crystal; space group; system; theory; remark; result
3C-SiC; F-43m; Al on Si's site, net spin 1 μB at charge 0 and 0 μB at charge -1; DD-r2SCAN; "from an extrapolated curve; such barriers missed their lab check, and real ones can be far lower"; "classical hole-capture energy barrier from the crossing of the configuration-coordinate curves, initial charge -1 0.01 eV; Marcus activation energy for hole capture by the defect in charge state -1 0.00 eV"
SiO2 on Si0.75Ge0.25(001) strained to Si; -; Si dangling bond (backed by two Si and one Ge, a model of the Pb1 centre) near the interface, 1.0 Å into the Si0.75Ge0.25 from interface 1, total charge 0, reaction: Si-H + HCl → Si-Cl + H2; HSE06 + transition-state theory with a kT/h prefactor; "one path at one site in one model; not checked against measurements"; "log10(k_forward [s⁻¹]), ZPE included, at 125 °C -1.5; log10(k_forward [s⁻¹]), ZPE included, at 400 °C 4.6; log10 of the ZPE-corrected reverse rate constant in s⁻¹ at 125 °C 1.6; log10 of the ZPE-corrected reverse rate constant in s⁻¹ at 400 °C 6.5"
non-crystalline LaAlO3; -; one H2O molecule, guest at the saddle point, in the migration bottleneck of one glass model, centred 1.14 Å from the nearest atom before gas insertion, tightest contact H to O 1.40 Å; r2SCAN+rVV10; "a learned potential made the glass; bonds of the glass change; for the intact gas, which may also react with the glass; the gas reacts beyond the saddle; one of the path's saddles is unconfirmed, so the barrier may be too low; a lower path may be missing"; "ω_harm of the guest (highest mode, fixed host) 2940 cm^-1; guest harm. vib. freq. (2nd highest, glass fixed) 2380 cm^-1; 3rd largest harmonic wavenumber of the guest species with the host immobilized 1700 cm^-1; guest harm. vib. freq. (4th highest, glass fixed) 1120 cm^-1; guest harm. vib. freq. (5th highest, glass fixed) 1050 cm^-1; guest harm. vib. freq. (6th highest, glass fixed) 860 cm^-1"
bare monoclinic HfO2(001); -; "Si atom (in H5Si2; bonded to 2 H and Si, and to O of the surface) of reacted Si2H6 (split into H5Si2 (on Hf and O) and H (on Hf)), coverage 0.95 per nm²"; r2SCAN ΔSCF on r2SCAN+rVV10 geometries; "its lab check passed, but had no case like this; the surface is metastable, as it has a lower form; other products may be lower"; Si 2p3/2 core ionization energy (relative to the vacuum level of the surface with no adsorbate, calibrated using one experimental peak) 107.05 eV
amorphous Ga-Zn-O with Ga:Zn = 2:1; -; "O atom (bonded to 2 Ga and 1 Zn; 3.81 Å from the defect) at interstitial H (charge -1; as a hydroxyl; nearest metals Ga at 2.4 Å, Zn at 2.5 Å, Zn at 2.7 Å, Ga at 3.2 Å and Ga at 3.2 Å)"; LAK on r2SCAN geometries; "such values missed their lab check; a learned potential made the glass; metals trap two of the electrons"; ¹⁷O NMR quadrupolar coupling parameter C_Q 4.66 MHz
amorphous In-Ga-O with In:Ga = 2:1; -; "12 O atoms (those within 4 Å of the defect) at an O vacancy (charge 0; the missing O was bonded to 2 In and 2 Ga; nearest metals In at 1.7 Å, Ga at 1.7 Å, In at 2.1 Å, Ga at 2.9 Å and Ga at 3.6 Å)"; DFT-r2SCAN; "not checked against measurements; a learned potential made the glass; includes a lasting rearrangement of the glass"; mean initial-state ΔE_B(O 1s) relative to the same atoms with no defect -0.11 eV
(111) face of bare iridium; -; ordered monolayer of the sulfonic acid C6H6O3S (R-SO3H → RSO3* + ½ H2, R = phenyl); optB88-vdW on rev-vdW-DF2 geometries; this kind of calculation missed its lab check; SAM packing density with the lowest energy per adsorbate (3.93 vs 4.49 vs 5.24) 5.24 molecules/nm²
diamond cubic elemental silicon; -; Te–C complex (Te_Si–C_Si), total magnetization (μB): 1 for q = +1, 0 for q = 0; DFT-HSE06; such values missed their lab check; "emission bandwidth at 0 K for electron capture by a center of charge +1 0.15 eV; emission bandwidth at 0 K for hole capture by a center of charge 0 0.15 eV"
wurtzite GaN; P63mc; Be on Ga's site next to Zn on Ga's site, net spin 0 μB at charge 0 and 1 μB at charge -1; DFT-HSE06; "one charge is never the lowest (negative U); one vibration describes it poorly; from an extrapolated curve; such barriers missed their lab check, and real ones can be far lower"; E_b,n (classical, CC diagram, q = 0 before capture) 0.11 eV
hafnon (hafnium(IV) silicate); -; Hf-site Ti (Ti_Hf), charge +1, spin 1/2, about C1 symmetry, nucleus: O with 1 Si at 1.67 Å and 1 Hf at 2.13 Å, with the most spin; r2SCAN on HSE06 geometries; in a test radical the isotropic part was over 25% off the all-electron value; "¹⁷O Fermi contact term -77.5 MHz; axial component of the ¹⁷O hyperfine tensor, (A∥ − A_iso)/2 -89.0 MHz"
rearranged form of amorphous Si3N4 with F and NH; -; one impact of a neutral 50 eV Ar atom, incident at 30° from the normal, on a line that passes 1.59 Å from H 1.0 Å below the top and 1.66 Å from N 1.8 Å below the top, slab at 0 K, depths below the host's highest atom, negative above it; r2SCAN molecular dynamics; "one trajectory, not a mean; a learned potential made the glass"; "PE gain (t = 27.5 fs) 19.83 eV; PE gain (t = 28.8 fs) 21.97 eV; PE gain (t = 101.9 fs) 29.79 eV; PE gain (t = 247.8 fs) 20.88 eV; PE gain (t = 369.3 fs) 18.71 eV; PE gain (t = 531.3 fs) 15.90 eV"
hcp Ru (11-24)[1-100] symmetrical tilt grain boundary containing S; -; solute in interstitial positions, 1.55 per nm² of boundary area; LAK + Landauer transport; "the same calculation in r2SCAN missed its lab check on pure metals' clean boundaries; may not be converged"; "added area-specific resistance vs. the undoped boundary -0.072 fΩ m²; RA product 0.676 fΩ m²; average probability of electron reflection 54.5 %; area-normalized Landauer conductance 0.8055 ×10¹⁵ S/m²"
amorphous Ga-Zn oxide (Ga:Zn = 5:1); -; "Ga atom (neighbours O at 1.81, 1.82 and 1.87 Å; nearest metal Ga at 2.80 Å; 1.83 Å from the defect) with the most spin in its sphere at an O vacancy with one H 2.5 Å away (charge 0; as H on metal; the missing O was bonded to 2 Ga and 1 Zn; the metals nearest to the vacant site are Ga at 1.7 Å, Ga at 1.8 Å, Zn at 2.4 Å, Ga at 2.9 Å and Ga at 3.1 Å)"; HSE06 on r2SCAN geometries; "a learned potential made the glass; this form is never the stable one in HSE06"; "spin-up minus spin-down s-electron count in the atomic PAW sphere 0.062 electrons; p contribution to the atom's net spin in its projector augmented-wave (PAW) sphere 0.107 electrons; d contribution to the atomic spin moment inside the PAW sphere 0.015 electrons"
ruthenium monosilicide (RuSi); Pm-3m; Mn in solid solution, Δμ_i ≤ 0 and vacancy E_f ≥ 0 as the only bounds on the rich limits, no limits from other compounds; RPBE on r2SCAN geometries; "the same calculation in r2SCAN missed its lab check; this route is in doubt"; "equilibrium activation energy Q for diffusion via Ru vacancies in the Ru-rich limit, measured from its lowest-energy site 4.89 eV; equilibrium activation energy for diffusion by the Ru vacancy mechanism, relative to its most stable site (Si-rich limit) 4.42 eV"
TiRu; Pm-3m; vacancy-assisted Ca migration, substitutional on the Ti site, paired with V_Ti; RPBE on r2SCAN geometries; "not checked against measurements; may not be converged with the cell's size"; E_b(solute–vacancy), with E_b > 0 for attraction -0.02 eV
amorphous MgSiO3; -; reaction Si-O + HBr → Si-Br + H-O of one molecule with one Si-O bond, at the bond with the lowest transition state found; r2SCAN+rVV10; "barely checked against measurements; a learned potential made the glass; probably about 0.2 eV too low, to judge by coupled cluster on molecules; the search is unsure in glasses with a metal; the molecule may have easier ways to react; a higher saddle may lie on the way; includes the molecule's move from another atom, where it may react more easily"; ΔE‡ relative to the molecule's lowest minimum beside the bond 0.04 eV
t-ZrO2 (001) slab in vacuum (P42/nmc, 4 cation layers); -; indexed in a 3.6 × 3.6 × 5.2 Å basis, double-sided H2O adsorption, 2 per side per 26 Å² cell; r2SCAN+rVV10; "not checked against measurements; it may have no barrier to the lower form; sensitive to the arrangement of H; only metastable; the k-mesh can miss a band edge"; electron affinity from the bulk CBM, averaged over both surfaces 0.79 eV
wurtzite aluminium nitride; -; vacancy–vacancy complex (V_N–V_Al), total magnetization (μB): 1 for q = -1, 0 for q = -2; DFT-HSE06; such values missed their lab check; "Franck–Condon relaxation energy in charge state -1 after a vertical transition from charge state -2 0.85 eV; dimensionless Huang–Rhys coupling constant S for the defect relaxing in charge state -1 from its charge -2 geometry 19; effective phonon energy ħΩ in charge state -1, along the -1/-2 configuration coordinate 37 meV; Franck–Condon relaxation energy in charge state -2 after a vertical transition from charge state -1 1.21 eV; dimensionless Huang–Rhys coupling constant S for the defect relaxing in charge state -2 from its charge -1 geometry 24; effective phonon energy ħΩ in charge state -2, along the -1/-2 configuration coordinate 45 meV"
zircon-type ZrSiO4; -; O-site N (N_O), total magnetization (μB): 0 for q = +1, 1 for q = 0; HISS; "one charge is never the lowest (negative U); the same atoms are lower as another defect"; "configuration coordinate displacement ΔQ for the +1/0 transition 5.57 amu^½ Å; maximum ionic displacement between the +1 and 0 charge states 0.91 Å"
amorphous SiO2 with an OH coverage of 4.1 nm⁻²; -; etch step (*O)3SiF + HF(g) + HF(g) → (*O)2SiF2 + *OH + HF(g) (HF breaking the Si-O back bond, with a second HF as the proton's relay), starting geometry around one Si atom: Si-F bond of 1.59 Å, Si-O bonds of 1.60, 1.62 and 1.63 Å, in a cell of 1.45 nm²; transition-state theory on ωB97M-V//r2SCAN+rVV10; "r2SCAN+rVV10 missed its lab check on barriers; a higher saddle may lie on the way; one patch of a glass that a learned potential made; one site of one small amorphous model; the reference surface relaxed to a lower form; the surface is metastable, as it has a lower form"; "log10 of the rate constant (s⁻¹) from the adsorbed state at 25 °C -6.0; log10 of the rate constant (s⁻¹) from the adsorbed state at 250 °C 1.6; log10 of the rate constant (s⁻¹) from the adsorbed state at 600 °C 5.7"
the reaction AlHCl* → AlH* + Cl* on Al/Cu-terminated θ-CuAl2(101); -; -; RPBE//rev-vdW-DF2; -; activation barrier relative to the adsorbed reactant 0.46 eV
H transfer from adsorbed CH3CH to the Si/Ti-terminated C54-TiSi2(131) surface (unit cell with a < b < c) to give CH3C* and H*; -; -; RPBE//rev-vdW-DF2; not checked against measurements; reaction energy with each species adsorbed separately 0.34 eV
sixfold-coordinated site on the α-AlF3 (01-12) surface; -; reaction Al* + CH3CN(g) → Al(CH3CN)* at a top Al atom (originally bonded to 6 F), simulation cell with a 1.92 nm² cross-section parallel to the surface; ωB97M-V//r2SCAN+rVV10; "not checked against measurements; a state may be metastable"; reaction energy of the ligand's uptake -1.59 eV
the gas-phase protolysis Rh(CH3O)2F4 + CH3OH → Rh(CH3O)3F3 + HF; -; -; ωB97X-D3(BJ); -; "reacting Rh-F bond length in reactant 1 1.87 Å; BO_Mayer(Rh–F) of the reacting bond in reactant 1 0.77; first reactant's Hirshfeld charge on rhodium 0.76 e; reacting H-O bond distance in reactant 2 0.96 Å; MBO of the reacting H–O bond in reactant 2 0.98"
(110) face of bare tantalum; -; ordered monolayer of the carboxylic acid C13H23F3O2 (R-COOH → RCOO* + ½ H2, R = 12,12,12-trifluorododecyl), molecular coverage 3.26 nm⁻², 1 per periodic cell; rev-vdW-DF2; "not checked against measurements; a carboxylate has bent over, and binds through its carbon too"; "energy of reaction per attached molecule starting from the unfunctionalised substrate and the gas (negative if downhill) -4.71 eV; grafting energy per unit area from the vapour onto the ungrafted surface (negative = favourable) -15.3 eV/nm²"
three-coordinated Si defect (2 × Si, 1 × O neighbors) near the interface of Si(001) with HfO2; -; 0.4 Å into the Si from interface 1, the upper (001) face of Si against HfO2, total charge 0, reaction: Si-F + H2O → Si-OH + HF; HISS + transition-state theory with a kT/h prefactor; "one path at one site in one model; an end point may not be fully relaxed; more than one step, with one saddle converged; not checked against measurements"; "log10(k_forward [s⁻¹]), ZPE included, at 125 °C 3.4; log10(k_forward [s⁻¹]), ZPE included, at 400 °C 7.5"
α-aluminium oxide; -; Al-site Pt (Pt_Al), charge 0, spin 1/2, about C1 symmetry, nucleus: O with 3 Al at 1.81 to 1.96 Å and 1 Pt at 2.19 Å, 2.19 Å from the atom with the most spin; DFT-HSE06; -; "¹⁷O Fermi contact term -96.6 MHz; axial component of the ¹⁷O hyperfine tensor, (A∥ − A_iso)/2 -26.9 MHz; ¹⁷O quadrupolar coupling constant C_Q 2.30 MHz; asymmetry parameter of the electric-field-gradient (EFG) tensor 0.41; ∫(ρ↑ − ρ↓) dV over the atom's Voronoi cell 0.155 electrons; site-projected net spin of s character (PAW sphere) 0.012 electrons"
heavily doped Ge (Fd-3m) with V substituting for 1.56% of the host atoms (6.8×10²⁰ cm⁻³); -; periodic array of neutral dopants, at the undoped r2SCAN lattice, conduction band edge taken at L; DFT-r2SCAN; not checked against measurements; change in Fermi level penetration into the valence band caused by the spin–orbit interaction (undoped host, rigid-band model, matched hole concentration) 0.091 eV
(110) face of bare tungsten; -; ordered monolayer of the phosphonic acid C18H39O3P (R-PO(OH)2 → RPO3H* + ½ H2, R = octadecyl), molecular coverage 4.72 nm⁻², 1 per periodic cell; rev-vdW-DF2; "this kind of calculation missed its lab check; such tilts were far too large"; tail-group tilt (from surface normal) 34 deg
gaseous NbF4(NHtBu); -; name: (tert-butylamido)tetrafluoroniobium; binary-encounter-Bethe (BEB) theory on G0W0 levels//ωB97X-D3(BJ); not checked against measurements; "Maxwellian electron-impact ionization rate coefficient at T_e = 2 eV 1.9e-16 m³/s; Maxwellian electron-impact ionization rate coefficient at T_e = 3 eV 2.1e-15 m³/s; Maxwellian electron-impact ionization rate coefficient at T_e = 5 eV 1.8e-14 m³/s; Maxwellian electron-impact ionization rate coefficient at T_e = 10 eV 1.2e-13 m³/s"
interstitial N2 molecule in 2:1:1 amorphous In-Ga-Zn oxide (ratio In:Ga:Zn); -; mean over near-void sites; DFT-HSE06; "a learned potential made the glass; not checked against measurements; a lower hop is often missed; one hop doesn't show how mobile it is"; minimum activation energy for a single N2 diffusion jump in the 0 charge state 1.81 eV
a shorted capacitor of wurtzite Al0.67Sc0.33N (0001) between Ti-ended TiN(111) electrodes; -; 8 cation planes thick, ordered alloy with zigzag chains of the rarer cation, rock-salt TiN strained to fit the film, abrupt single-domain model, polarized from bottom to top, with one added N atom in the layer of cation plane 4 from the bottom, one per 55 Å², neutral cell; PBEsol on r2SCAN+rVV10 geometries; "not checked against measurements; the electrode is strained by up to 5.6%"; E_f of the added N vs. N2 at 0 K (uncorrected) 2.29 eV